| compound | system | method | remark | result |
|---|---|---|---|---|
| amorphous Ga-Zn-O with Ga:Zn = 5:1 | O atom (neighbours Ga at 1.82 Å (which has 4 O), Ga at 1.90 Å (4 O), Zn at 2.03 Å (4 O)), sample 4, generated by quenching, no defect introduced | r2SCAN ΔSCF | not checked against measurements; a learned potential made the glass | O 1s XPS binding energy shift vs. the mean over O atoms in the defect-free film 0.00 eV |
| SiO₂ on the (0001) and (000-1) surfaces of 4H-SiC | O atom (bonded to 3 Si at 1.89 to 1.92 Å; 0.3 Å from the defect's centre; 0.9 Å into the 4H-SiC from the interface at the Si face (0001) of 4H-SiC) at a C vacancy (charge +2; 1.3 Å into the 4H-SiC from the interface at the Si face (0001) of 4H-SiC) in a stack | PBEsol ΔSCF on HSE06 geometries | atoms' shifts narrowly missed their lab check; one small model of the interface; atoms move off their sites | E_B(O 1s, with defect) − E_B(O 1s, same atom without defect) 2.18 eV; O 1s binding-energy shift excluding final-state screening, vs. the same atom with no defect 3.34 eV; core-hole screening contribution to the O 1s shift with respect to the same atom in the absence of the defect -1.16 eV |